Calculated properties

At the HSE12s level, TaMo5 (P-1) shows a mean atomic volume of 15.7 Å³/atom.
At the PET-OMAD-S (machine-learned potential) level, GeSi3O8 (Pmmm, orthorhombic) shows a mean atomic volume of 8.2 Å³/atom.
At the DFT (r2SCAN) level, NiCuIn (Amm2, orthorhombic) shows a mean atomic volume of 16.0 Å³/atom.
According to DFT (PBEsol), Pd4AuIn (C2/m, monoclinic) (under 3 GPa) has a mean atomic volume of 15.4 Å³/atom.
According to DFT (LDA), Y3Cu (P4/mmm) has a mean atomic volume of 24.5 Å³/atom.
According to DFT (PBEsol), SrCuTeF (P4/nmm, tetragonal) has a mean atomic volume of 20.0 Å³/atom.
At the hybrid DFT (HSE06) level, In3Al2N2As3 (R3m, rhombohedral) shows a mean atomic volume of 20.5 Å³/atom.
According to r2SCAN+rVV10, HfTiIr6 (Fm-3m) has a mean atomic volume of 14.8 Å³/atom.
According to DFT (LDA), CaIrN (P4_2/mmc, tetragonal) has a mean atomic volume of 15.0 Å³/atom.
According to GFN1-xTB (tight binding), Ga2AlAs3 (I-4m2, tetragonal) ((001) in-plane biaxial strain of +2%) has a mean atomic volume of 23.6 Å³/atom.
According to rVV10, GaBr2I (P-1) (at 6 GPa) has a mean atomic volume of 27.5 Å³/atom.
According to DFT (r2SCAN), Ba3CaO4 (Pm-3m, cubic) has a mean atomic volume of 19.8 Å³/atom.
According to hybrid DFT (HSE06), Mg6ZnGa (Pm-3) has a mean atomic volume of 20.6 Å³/atom.
According to DFT (r2SCAN), Hg3ZnS2Te2 (Amm2, orthorhombic) has a mean atomic volume of 28.8 Å³/atom.
According to hybrid DFT (HSE06), ZrAuAl (P-6m2, hexagonal) has a mean atomic volume of 18.6 Å³/atom.
At the BEEF-vdW level, VIr7 (Fm-3m, cubic) shows a mean atomic volume of 14.4 Å³/atom.
According to DFT (PBEsol), HfZrGe2O8 (I-4, tetragonal) has a mean atomic volume of 10.3 Å³/atom.
At the PET-OMat-S (machine-learned potential) level, thorium nitride bromide (P4/nmm, tetragonal) ((001) in-plane biaxial strain of -1%) (remark: doubtful: it relaxed to a cell whose proportions differ from the given one's by over 8%) shows a mean atomic volume of 24.3 Å³/atom.
According to DFT (r2SCAN), BeSnPAs (Cc, monoclinic) has a mean atomic volume of 21.0 Å³/atom.
According to GAM, Sr4MnPdO6 (C2/m, monoclinic) (remark: doubtful) has a mean atomic volume of 16.0 Å³/atom.
At the DFT (PBEsol) level, La4Zr (R-3m, rhombohedral) (under 2 GPa) shows a mean atomic volume of 29.0 Å³/atom.
At the PBEsol+D3(BJ) level, NaAgS (P4/nmm) shows a mean atomic volume of 18.1 Å³/atom.
According to rev-vdW-DF2, germanium monohydride (R-3m, rhombohedral) has a mean atomic volume of 17.1 Å³/atom.
According to DFT (PBEsol), Co2FeAl (Fm-3m) (+0.75% uniaxial strain along [111]) has a mean atomic volume of 11.2 Å³/atom.